Calculated properties

r2SCAN+U+rVV10 run on TaMo2O8 (Cm) finished: incompressibility = 26 GPa
r2SCAN meta-GGA run on Na6CrO4(O2)2 (P2_1/m) finished: incompressibility = 32 GPa
r2SCAN+rVV10 run on HgSnSe (Cmme) finished: incompressibility = 33 GPa
r2SCAN meta-GGA run on BaNbReO7 (R-3) finished: incompressibility = 67 GPa
DFT (PBEsol) run on Re3Al2Si4 (C2/m) finished: incompressibility = 227 GPa
r2SCAN+rVV10 run on Nd4PoTe5 (Pmc2_1) finished: incompressibility = 54 GPa
r2SCAN+rVV10 run on Sr2Y3Pd9P7 (P-6) finished: incompressibility = 129 GPa
r2SCAN meta-GGA run on La2ZnO4 (I4/mmm) finished: incompressibility = 135 GPa
r2SCAN+rVV10 run on Sr2CaF6 (P-3m1) finished: incompressibility = 81 GPa
r2SCAN+rVV10 run on HgSbTeF7 (P-1) finished: incompressibility = 18 GPa
DFT-LDA run on Ni5Be4Si2 (Immm) finished: incompressibility = 200 GPa
r2SCAN meta-GGA run on Ni6AuGe (P4/mmm) finished: incompressibility = 202 GPa
r2SCAN+rVV10 run on LiMg2AlTeSe3 (R-3m) finished: incompressibility = 40 GPa
r2SCAN meta-GGA run on AcTa3O9 (Pnma) finished: incompressibility = 196 GPa
r2SCAN meta-GGA run on Zn2AlSiPSe4 (I-4) finished: incompressibility = 53 GPa
r2SCAN meta-GGA run on Pb2(PO4)Cl (P2_1/c) finished: incompressibility = 29 GPa
r2SCAN meta-GGA run on Ag2BiCu4O8 (P2/c) finished: incompressibility = 83 GPa
r2SCAN+D4 run on Bi16Se3 (R-3m) finished: incompressibility = 31 GPa
r2SCAN+rVV10 run on BaGa4Se7 (Pmn21) finished: incompressibility = 34 GPa
r2SCAN+rVV10 run on PaOI3 (C2/m) finished: incompressibility = 21 GPa
r2SCAN meta-GGA run on LiCu4In (F-43m) finished: incompressibility = 103 GPa
r2SCAN meta-GGA run on Ni2Cu4Ag4Al5 (I4/mmm) finished: incompressibility = 134 GPa
r2SCAN+rVV10 run on KNb7Bi2 (P4/nmm) finished: incompressibility = 27 GPa
r2SCAN meta-GGA run on Mn2Pd5Al (Pbam) finished: incompressibility = 159 GPa
r2SCAN+U run on MgPtV2O8 (C2/m) finished: incompressibility = 86 GPa
DFT (PBEsol) run on Pd3Cu21Ag2Au10 (C2/m) finished: incompressibility = 169 GPa
r2SCAN+rVV10 run on Tl4ZrS4 (P-1) finished: incompressibility = 28 GPa
r2SCAN meta-GGA run on Ta6PdPo (Cmcm) finished: incompressibility = 129 GPa
DFT (PBEsol) run on NiGaGe (R-3m) finished: incompressibility = 119 GPa
r2SCAN meta-GGA run on Tl4Al2SiTe2S5 (P-1) finished: incompressibility = 14 GPa
r2SCAN+U+rVV10 run on K2MoO4 (Fd-3m) finished: incompressibility = 49 GPa
r2SCAN meta-GGA run on PbF2 (Fm-3m) finished: incompressibility = 77 GPa; vs observed: bulk modulus 63 GPa (cubic, 296 K, adiabatic)